DFT results

According to r²SCAN, Ge substituting for Al in Sc2VAlO6 (R3) (1/4 substitution) has a substitution energy of 4.7 eV.

According to HSE06, S substituting for Te in Hf3Te (P1) (1 in 8) has a substitution energy of -1.0 eV.

According to PBEsol, P substituting for Si (site 1 of 2) in NbMoSi2C4 (P3m1) (1/8 substitution) has a substitution energy of 0.5 eV.

According to r²SCAN, Sn substituting for Ga in Fe2CoGa (P4/mmm) (1/8 substitution) has a substitution energy of 1.2 eV.

At the r2SCAN+rVV10 level, V substituting for Hf in Hf2ZrTiSe8 (C2/m) (1 in 8) (remark: doubtful: it includes the strain energy of another functional's geometry) shows a substitution energy of 2.4 eV.

At the LAK level, Ge substituting for As (6-fold site) in tungsten diarsenide (WAs2) (C2/m) (1/24 substitution) (remark: doubtful: it includes the strain energy of another functional's geometry) shows a substitution energy of -0.1 eV.

At the PBEsol level, Pd substituting for Ni in FeNiAu2 (P4mm) (1/8 substitution) shows a substitution energy of -0.2 eV.

At the r²SCAN level, Cu substituting for Zn in BeZnSi2P4 (I-4) (1 in 4) shows a substitution energy of 1.1 eV.

According to PBEsol, Sc substituting for Nb in CaNb2Ir2 (I4/mmm) (1/10 substitution) has a substitution energy of -0.9 eV.

At the rVV10 level, Al substituting for In in InGa5S6 (P3m1) (1 in 4) shows a substitution energy of -1.2 eV.

According to PBEsol, Ag substituting for Rh in BaRh2In9 (P6/mmm) (1/4 substitution) has a substitution energy of 1.9 eV.

According to r2SCAN+D3(BJ), In substituting for Sn (site 2 of 4) in TaSn4S6Se4 (P3m1) (1/12 substitution) has a substitution energy of 0.5 eV.

According to MACE-MPA-0 (machine-learned potential), La substituting for Y (site 1 of 2) in Y6GaTe5 (C2/m) (1/18 substitution) has a substitution energy of -0.3 eV.

According to PBEsol, Sb substituting for Ge (site 2 of 2) in Sn2GeSi5 (P3m1) (1 in 6) has a substitution energy of 0.7 eV.

According to PBEsol, Pb substituting for Si in dizirconium silicide (Zr2Si) (I4/mcm) (1/8 substitution) has a substitution energy of 2.3 eV.

At the LDA level, Sb substituting for Ge (site 5 of 8) in ordered Sn0.1875Si0.3125Ge0.5 (R3m) (1/24 substitution) (remark: doubtful: it includes the strain energy of another functional's geometry) shows a substitution energy of 0.7 eV.